Computed values

| compound | space group | system | theory | remark | result |
|---|---|---|---|---|---|
| amorphous HfO<sub>2</sub> with 6.7 OH per 100 Å² of surface | - | reaction O-[C4H12NSi]* + Hf(NEtMe)4 → O-Hf(NEtMe)3* + [C4H12NSi]NEtMe (Hf(NEtMe)4 = tetrakis(ethylmethylamido)hafnium) at a full inhibitor layer of bis(dimethylamino)dimethylsilane (bound by SiMe2(NMe2)2 + H* → SiC4H12N* + C2H7N; 1.7 per nm²), less one molecule per cell,, supercell area of 1.19 nm² | r2SCAN+rVV10 | not checked against measurements; crowded by its periodic images; from a constrained structure, not a true saddle; one patch of a glass that a learned potential made | E<sub>a</sub> from the adsorbed state 1.30 eV |
| ferroelectric TaLiO<sub>3</sub> | R3c | As<sub>i</sub>, atoms exchanged with reservoirs of the pure elements | HSE06 | a lower state may be missing; an unsure finite-size correction; not checked against measurements | defect formation energy E^f for a mid-gap Fermi level 1.32 eV; energetically most favorable charge state, Fermi level halfway between VBM and CBM 5 e; formation energy at the VBM for charge state +5 -12.40 eV |
| amorphous InGaZnO4 (cooled at 270 K/ps) | - | O atom (bonded to 1 In and 2 Ga; 3.08 Å from the defect) at an O vacancy holding one H (charge -1; as H on metal; the missing O was bonded to 2 In and 2 Zn; nearest metals Zn at 1.8 Å, In at 2.1 Å, Zn at 2.1 Å, In at 2.4 Å and Ga at 3.3 Å) | r²SCAN | such values missed their lab check; a learned potential made the glass; it may ionize in a larger cell; metals trap two of the electrons, and in HSE06 such forms are almost never as stable as charge +1 | ¹⁷O QCC (C_Q) 4.89 MHz; EFG tensor asymmetry 0.09 |
| NH adsorbed on (112)-oriented, Si-terminated tetragonal MoSi<sub>2</sub> after prior adsorption of 9.7 N atoms/nm² | - | A = 1.24 nm² | rev-vdW-DF2 | the surface itself rearranges; the layer has a lower arrangement that the search missed; may include a further rebuilding of the surface | net adsorbate charge (Bader partitioning of the electron density) -1.48 e; work function change upon adsorption, ΔΦ -0.20 eV; wavenumber of the stiffest harmonic adsorbate mode 3522 1/cm |
| S atom at an interstitial site inside a suspended 1T-HfS<sub>2</sub> monolayer | - | - | rev-vdW-DF2 | the same atoms are lower as another defect; depends on the cell's size; not checked against measurements | neutral defect formation energy (α-sulfur reference) 3.55 eV; formation energy of the neutral defect under Hf-rich conditions 5.91 eV; formation energy of the neutral defect under S-rich conditions 3.55 eV |
| [WO(C<sub>2</sub>O<sub>4</sub>)(OH)<sub>2</sub>(H<sub>2</sub>O)](aq) | - | octahedral, singlet, ligand bound by 2 carboxyl O; ligand, in any protonation state: oxalate | ωB97M-V/SMD//B3LYP-D4 with 12 explicit outer waters | a species often fell apart among outer waters | total outer-water charge (IAO) 0.35 e |
| gas-phase reaction B(OtBu)3 + H2S → B(OtBu)2(SH) + tBuOH | - | - | ωB97M-V//PBE0-D3(BJ) | not checked against measurements | reaction enthalpy at 298 K 70.9 kJ mol⁻¹; ΔG (298 K, 1 bar) 58 kJ mol⁻¹; ΔG (500 K, 1 bar) 48 kJ mol⁻¹; ΔG (700 K, 1 bar) 36 kJ mol⁻¹ |
| bare bixbyite In<sub>2</sub>O<sub>3</sub>(111) surface | - | reaction In* + 3 HCl(g) + pyridine(g) → In vacancy holding 3 H + InCl3(py)(g) (py = pyridine) at a top In atom (originally bonded to 5 O), cell area 1.78 nm² | rev-vdW-DF2//r2SCAN+rVV10 | not checked against measurements; the last uptake includes an O atom's return to its site | ΔE<sub>rxn</sub> per atom removed (overall reaction) -2.59 eV |
| gas-phase abstraction reaction of AlF<sub>3</sub> with CH<sub>3</sub> to give AlF<sub>2</sub> and CH<sub>3</sub>F | - | - | r2SCAN-D4//ωB97X-D3(BJ) | the same calculation in ωB97M-V missed its lab check on activation energies; the saddle lies below the separated products | enthalpy of activation at 298 K (doublet pathway, from separated reactants) 176.8 kJ mol⁻¹ |
| non-crystalline In–Ga–Zn oxide with [In]:[Ga]:[Zn] = 1:3:6 | - | O atom (bonded to 2 Ga and 1 Zn; 3.97 Å from the defect) at interstitial H (charge +1; as a hydroxyl; nearest metals Zn at 2.4 Å, Zn at 2.5 Å, Zn at 2.6 Å, Zn at 2.8 Å and Zn at 2.9 Å) | LAK on r2SCAN geometries | such values missed their lab check; a learned potential made the glass; includes a lasting rearrangement of the glass | ¹⁷O QCC (C_Q) 4.80 MHz |
| sapphire (Al<sub>2</sub>O<sub>3</sub>) | - | C<sub>i</sub>, at the chemical-potential limit giving the lowest formation energy, Δμ(C) = 0 eV (elemental reference) | r2SCAN with HSE06 band edges | a lower state may be missing; an unsure finite-size correction; not checked against measurements | formation energy at the VBM for charge state +4 -6.43 eV; formation energy at the VBM for charge state +3 -2.19 eV |
| (Sc, Nb):ZrO<sub>2</sub>, antipolar orthorhombic Pbca, Sc/(all cations) = 3.12%, Nb/(all cations) = 3.12% | - | fully relaxed Zr<sub>30</sub>ScNbO<sub>64</sub> supercell, one special quasi-random structure | HSE06 on r2SCAN+rVV10 geometries | not checked against measurements | ΔE relative to the polar Pca2_1 phase -6.8 meV per formula unit |